Computed values

Task: estimate the transition-state theory on HSE06-D3(BJ)//r2SCAN+rVV10 result for the reaction [C4H9O3P]H* + Mo(NtBu)2(NMe2)2 → [C4H9O3P]Mo(NtBu)2(NMe2)* + HNMe2 (Mo(NtBu)2(NMe2)2 = bis(tert-butylimido)bis(dimethylamido)molybdenum) at a full inhibitor layer of butylphosphonic acid (bound by BuPO3H2 + OH* → PC4H10O3* + H2O; 5.4 per nm²), less one molecule per cell, on a-Al2O3 (7.2 OH/nm²) (at a gas pressure of 10 Pa, in a 1.11 nm² simulation cell) (remark: not checked against measurements; a chelated product may be lower; an upper limit; crowded by its periodic images; one patch of a glass that a learned potential made; the reference layer relaxed to a lower form; the slab has a lower form; with estimated vibrations).
Answer: base-10 logarithm of the per-site net rate in s⁻¹ at 150 °C, assuming no competing reactions 4.2, base-10 logarithm of the per-site net rate in s⁻¹ at 250 °C, assuming no competing reactions 4.1 and base-10 logarithm of the per-site net rate in s⁻¹ at 350 °C, assuming no competing reactions 4.1

Q: What does transition-state theory on optB88-vdW//r2SCAN+rVV10 give for the reaction C8H11O2Si* + H* → C6H6 + C2H6O2Si* at a full inhibitor layer of trimethoxy(phenyl)silane (bound by SiPh(OMe)3 + H* → SiC8H11O2* + CH4O; 2.1 per nm²) on a-SiO2 (4.1 OH/nm²) (A = 1.45 nm² per cell) (remark: r2SCAN+rVV10 missed its lab check on layers' densities and losses; one patch of a glass that a learned potential made; the slab has a lower form)?
A: The base-10 logarithm of the per-site net rate in s⁻¹ at 150 °C, assuming no competing reactions is -7.3, the base-10 logarithm of the per-site net rate in s⁻¹ at 250 °C, assuming no competing reactions is -3.5, the base-10 logarithm of the per-site net rate in s⁻¹ at 350 °C, assuming no competing reactions is -0.9 and the base-10 logarithm of the per-site net rate in s⁻¹ at 450 °C, assuming no competing reactions is 0.9.